First-principles data

Calculations on an H atom (neighbours Zn at 1.80 Å (which has 3 O), In at 1.95 Å (5 O), Zn at 2.07 Å (3 O); nearest O at 2.66 and 2.77 Å; H at 2.17 Å) at an O vacancy holding two H (charge +1; as two H on metals; the missing O was bonded to 1 In and 3 Zn; nearest metals Zn at 1.8 Å, In at 2.0 Å, Zn at 2.1 Å, Zn at 3.0 Å and Zn at 3.1 Å) in low-density amorphous InGaZnO$_4$ (4.75 g/cm³) with HSE06 on r²SCAN geometries (remark: a learned potential made the glass; the structure isn't a minimum in HSE06; this form is never the stable one in HSE06) yield a ¹H isotropic hyperfine coupling constant of 155 MHz, a ¹H HFCC (smallest-magnitude principal component) of 150 MHz, a ¹H A-tensor principal value (middle by absolute value) of 152 MHz and a largest-magnitude principal value of the ¹H hyperfine tensor of 162 MHz.
With HISS, we obtain for an As dopant on a Hf site in monoclinic hafnium dioxide (spin magnetic moments of 0 and 1 μB in charge states -3 and -4, respectively) (remark: one charge is never the lowest (negative U); the same atoms are lower as another defect; a lower electronic state was found; it has rearranged away from the named sites; one vibration describes it poorly; the host also self-traps holes; such values missed their lab check) a PL band width W(0 K) for hole capture by the -4 state of 0.40 eV.